[HSE06] Pt3V in Pm-3m, no. 221, Cr_Pt, 1 in 24: density of electronic states g(E) within roughly 0.4 eV on either side of the Fermi level = 0.440 states/eV per atom, spin polarisation near the Fermi level = 30.57 %, net spin magnetization integrated over the cell = 17.1 Bohr magnetons, maximum local spin moment = 3.439 Bohr magnetons
[r2SCAN+rVV10] Ni2Pd4Ge2Si in Amm2, no. 38, V_Si^{×}, 36-atom cell: density of electronic states g(E) within roughly 0.4 eV on either side of the Fermi level = 0.388 states/eV per atom
[PBEsol] ZrTi2N3 in P-3m1: density of electronic states g(E) within roughly 0.4 eV on either side of the Fermi level = 0.371 states/eV per atom
[r2SCAN] Co3ZrB2 in R-3m, no. 166: density of electronic states g(E) within roughly 0.4 eV on either side of the Fermi level = 0.498 states/eV per atom
[optB86b-vdW] Sc2AsSb in P4/mmm, no. 123: density of electronic states g(E) within roughly 0.4 eV on either side of the Fermi level = 0.177 states/eV per atom
[BEEF-vdW] Bi2SnBa2 in P4/mbm, no. 127, V_Ba^{×}, 30-atom cell: density of electronic states g(E) within roughly 0.4 eV on either side of the Fermi level = 0.474 states/eV per atom
[SOGGA] Cu2LaSb2Se2O4 in I4/mmm, no. 139, Au_Cu, 1 in 8: density of electronic states g(E) within roughly 0.4 eV on either side of the Fermi level = 0.264 states/eV per atom
[r2SCAN] FeMnCaGe2 in I-4m2, no. 119: density of electronic states g(E) within roughly 0.4 eV on either side of the Fermi level = 0.635 states/eV per atom, spin polarisation near the Fermi level = -20.55 %, maximum local spin moment = 3.523 Bohr magnetons
[r2SCAN] In2Ni6N in Fm-3m, no. 225, V_In^{×}, 36-atom cell (remark: doubtful: the average over energy may be far from the value at the Fermi level itself, and can even change the other way): density of electronic states g(E) within roughly 0.4 eV on either side of the Fermi level = 0.606 states/eV per atom
[OFR2] PtCaSiGe2 in I4mm, no. 107, La_Ca, 20% La: density of electronic states g(E) within roughly 0.4 eV on either side of the Fermi level = 0.317 states/eV per atom
[PBEsol] NbVO4 in Pmma, no. 51, O_i^{×}, 24-atom cell: density of electronic states g(E) within roughly 0.4 eV on either side of the Fermi level = 0.355 states/eV per atom, spin polarisation near the Fermi level = 41.26 %, net spin magnetization integrated over the cell = 4.956 Bohr magnetons, maximum local spin moment = 1.039 Bohr magnetons
[PBEsol] Al2Ga2Sr3 in C2/m, no. 12, Cd_Al, 1 in 8: density of electronic states g(E) within roughly 0.4 eV on either side of the Fermi level = 0.700 states/eV per atom
[HSE06] Al6Cu7 in R-3m, no. 166 (remark: doubtful): density of electronic states g(E) within roughly 0.4 eV on either side of the Fermi level = 0.255 states/eV per atom
[HSE12] CoFeBaP2 in I-4m2, no. 119: density of electronic states g(E) within roughly 0.4 eV on either side of the Fermi level = 0.257 states/eV per atom
[HISS] In3La10Sb3 in P-62m, no. 189, In_i^{×}, 32-atom cell: density of electronic states g(E) within roughly 0.4 eV on either side of the Fermi level = 0.730 states/eV per atom
[HISS] Nb2TiPtS8 in P3m1, no. 156, Zr_Nb (site 2 of 2), 1 in 8: density of electronic states g(E) within roughly 0.4 eV on either side of the Fermi level = 0.238 states/eV per atom
[rev-vdW-DF2] Ti6Ta2Si5Ge3 in Pm, no. 6, Mo_Ta (next to 3 Ge, 5 Si, 2 Ta and 2 Ti), 1 in 4: density of electronic states g(E) within roughly 0.4 eV on either side of the Fermi level = 0.606 states/eV per atom
[PBEsol] Ag2Ni3CoSb8 in Cm, no. 8: density of electronic states g(E) within roughly 0.4 eV on either side of the Fermi level = 0.475 states/eV per atom, alloy formation enthalpy from the R-3m parent compounds Co2AgSb4 and Ni2AgSb4 = 8.562 meV per atom
[HISS] Ti7Co6 in R-3m: density of electronic states g(E) within roughly 0.4 eV on either side of the Fermi level = 0.667 states/eV per atom
[PBEsol] Pt3Fe in P4/mmm, no. 123: density of electronic states g(E) within roughly 0.4 eV on either side of the Fermi level = 0.926 states/eV per atom, maximum local spin moment = 3.301 Bohr magnetons [expt.: Pt3Fe (Cu3Au type, Pm-3m): ordered moment = 3.3 μB (for Fe, 0 K, saturation moment)]
[PBEsol] ZnCuNiTa in F-43m, no. 216, Al_Zn, 1 in 8: density of electronic states g(E) within roughly 0.4 eV on either side of the Fermi level = 0.397 states/eV per atom
[vdW-DF-C09] Ag3Co5 in Cmmm, no. 65: density of electronic states g(E) within roughly 0.4 eV on either side of the Fermi level = 1.254 states/eV per atom, spin polarisation near the Fermi level = -75.71 %, maximum local spin moment = 1.677 Bohr magnetons
[HSE06] MnTi2Se6 in C2/m, no. 12: density of electronic states g(E) within roughly 0.4 eV on either side of the Fermi level = 0.154 states/eV per atom, spin polarisation near the Fermi level = 65.60 %, maximum local spin moment = 3.660 Bohr magnetons
[rVV10] Ta4C2SeS3 in Pm, no. 6: density of electronic states g(E) within roughly 0.4 eV on either side of the Fermi level = 0.262 states/eV per atom, alloy formation enthalpy from the R-3m parent compounds Ta2CS2 and Ta2CSe2 = 0.229 meV per atom